First-principles data

With GGA-PBEsol, we obtain for Sr$_2$GeO$_2$Te$_2$ in C2/m, #12 (under 1.5 GPa) an electron effective mass m* of 1.53 m0. Calculations on ScIn6GaN8 in P3m1 with mBEEF yield an electron effective mass m* of 0.10 m0. With HSE, we obtain for AgC$_2$N$_3$ in Cmcm, #63 (under uniaxial strain of +2% in the [001] direction, other dimensions fixed) an electron effective mass m* of 0.43 m0. Calculations on ScHOSe in P2$_1$/m, #11 (at the lattice parameters of LuHOSe) with MS2 yield an electron effective mass m* of 1.25 m0. Calculations on CsNa$_2$As in R-3m, #166 with rMGGAC yield an electron effective mass m* of 0.22 m0. Calculations on Zn$_3$SeTe$_2$ in C222, #21 (+1.5% (001) biaxial strain) with GLLB-SC yield an electron effective mass m* of 0.05 m0. With rVV10, we obtain for NiTa$_2$Br$_{12}$ in P-1, #2 (remark: doubtful) an electron effective mass m* of 2.19 m0. With GGA-PBEsol, we obtain for Ce$_2$HfO$_6$ in P-3m1, #164 (-1% strain applied along the [0001] axis) (remark: doubtful: the result may have an error that comes from the set-up or the analysis) an electron effective mass m* of 4.79 m0. With HSE, we obtain for Cs$_3$AlF$_6$ in I4/mmm, #139 an electron effective mass m* of 0.47 m0. With mBJ, we obtain for ordered CuIn$_{0.5}$Al$_{0.5}$O$_2$ in P2/m, #10 an electron effective mass m* of 0.66 m0. With DFT-LDA, we obtain for NaAu$_3$ZrTe$_4$ in P-42m, #111 an electron effective mass m* of 0.26 m0. With GGA-PBEsol, we obtain for KIrSe$_2$ in R-3m, #166 an electron effective mass m* of 0.30 m0. With r2SCAN+D3(BJ)-ATM, we obtain for CCl2F3I in Cmce (-2.4% uniaxial strain along [001]) (remark: doubtful) an electron effective mass m* of 4.37 m0. With DFT-LDA, we obtain for a nanosheet of BiOI (biaxial strain ε$_∥$ = +2.25%) an electron effective mass m* of 0.17 m0. Calculations on K2CuCoH6 in P-3m1 with vdW-DF3-opt1 yield an electron effective mass m* of 0.85 m0. Calculations on CaZnAs in C2/m, #12 with OFR2 yield an electron effective mass m* of 0.39 m0. Calculations on ordered InGaS$_{0.5}$Se$_{2.5}$ in Cm, #8 with rev-vdW-DF2 (remark: doubtful: the gap is so narrow that the bands may be inverted) yield an electron effective mass m* of 0.28 m0. Calculations on beta-Be$_3$N$_2$ (-1.5% (0001) biaxial strain) with r²SCAN yield an electron effective mass m* of 0.35 m0. Calculations on Hf$_3$Pt$_2$NiSi$_3$ in Imm2, #44 with SCAN yield an electron effective mass m* of 0.93 m0. Calculations on PbSnS$_2$ in Amm2, #38 (-1% (001) biaxial strain) with rVV10 yield an electron effective mass m* of 0.23 m0. With r²SCAN, we obtain for ordered Sn$_{2.5}$Si$_{0.5}$N$_4$ in R-3m, #166 (at the lattice parameters of Sn$_5$GeN$_8$) an electron effective mass m* of 0.12 m0. Calculations on 3C-SiC in F-43m, #216 with AM05 yield an electron effective mass m* of 0.29 m0. As measured, SiC (F-43m) has an electron mass of 0.31 m_e (zincblende). With r²SCAN, we obtain for Li$_2$TlICl$_2$ in I-42m, #121 an electron effective mass m* of 0.54 m0. With r2SCAN+D4, we obtain for C$_4$H$_8$N$_{10}$O$_8$ in P-1, #2 (remark: doubtful) an electron effective mass m* of 4.43 m0.